Computed values

| Crystal | Symmetry | Theory | θ<sub>CW</sub> [K] | measured |
|---|---|---|---|---|
| Fr3FeH6 | Fm-3m | r²SCAN | -0.89 | - |
| MnSb<sub>2</sub>S<sub>4</sub> | Pnma | r²SCAN | -97 | - |
| osmium oxide pentafluoride (OsOF<sub>5</sub>) | Pnma | r2SCAN+rVV10 | 3.1 | - |
| Rb<sub>2</sub>MoBr<sub>2</sub>F<sub>4</sub> | I4/mmm | r2SCAN+U+rVV10 | -0.65 | - |
| Rb<sub>2</sub>TlNiF<sub>6</sub> | R-3 | r2SCAN+U | -36 | - |
| iron vanadate (FeVO<sub>4</sub>) | P-1 | r2SCAN+U+rVV10 | -74 | - |
| Ti6IrPt | Pm-3 | r²SCAN | 109 | - |
| Sc2TiZnC | P4/mmm | r²SCAN | 26 | - |
| Li2FeSi4O10 | P-1 | r2SCAN+U | 6.8 | - |
| Tl<sub>2</sub>CoCl<sub>4</sub> | P2<sub>1</sub>/m | r2SCAN+U+rVV10 | -5.9 | - |
| Li3Ni2SbO6 | C2/m | r2SCAN+U | 16 | Curie-Weiss temperature 8 K (polycrystal, approximate, Curie-Weiss fit above 100 K, magnetic susceptibility) |
| MgMn<sub>2</sub>S<sub>4</sub> | P2/m | r²SCAN | 76 | - |